Calculations on a Ga vacancy (VGa) in GaAs (charge -2, spin 1/2, about C3v symmetry, nucleus: Ga with 4 As at 2.44 to 2.49 Å, 5.97 Å from the atom with the most spin, mean of 3 alike) with PBEsol on HSE06 geometries (remark: sensitive to the k-mesh; the isotropic part lacks core polarization) yield an A_iso(⁶⁹Ga) of 28.1 MHz and a dipolar hyperfine coupling T(⁶⁹Ga) (A∥ = A_iso + 2T) of 4.57 MHz.

With DD-PBE0 on HSE06 geometries, we obtain for a Ti interstitial defect (Tiᵢ) in GaN (charge +1, spin 3/2, about C3v symmetry, nucleus: Ga with 4 N at 1.84 to 2.05 Å and 1 Ti at 2.34 Å, 2.34 Å from the atom with the most spin, mean of 3 alike) (remark: the ground state is unsure; the isotropic part lacks core polarization) an A_iso(⁶⁹Ga) of 58.6 MHz and a dipolar hyperfine coupling T(⁶⁹Ga) (A∥ = A_iso + 2T) of 6.43 MHz.

Calculations on the O–O complex (Oᵢ–Oᵢ) in monoclinic Ga₂O₃ (charge -1, spin 1/2, about Ci symmetry, nucleus: Ga with 6 O at 1.93 to 2.13 Å, 2.6 Å from the atom with the most spin, mean of 2 alike) with r2SCAN on HSE06 geometries (remark: this charge is never the stable one; the isotropic part lacks core polarization; in a test radical the isotropic part was over 25% off the all-electron value) yield an A_iso(⁶⁹Ga) of -5.06 MHz and a dipolar hyperfine coupling T(⁶⁹Ga) (A∥ = A_iso + 2T) of 0.85 MHz.

Calculations on the Al–vacancy complex (AlZn–VZn) in InGaZnO₄ (P2/m, no. 10) (Ga and Zn ordered in rows, charge 0, spin 1/2, about C1 symmetry, nucleus: Ga with 4 O at 1.87 to 1.88 Å, 2.36 Å from the atom with the most spin) with DD-PBE0 on HSE06 geometries (remark: this charge is never the stable one; the isotropic part lacks core polarization) yield an A_iso(⁶⁹Ga) of -69.1 MHz and a dipolar hyperfine coupling T(⁶⁹Ga) (A∥ = A_iso + 2T) of 1.23 MHz.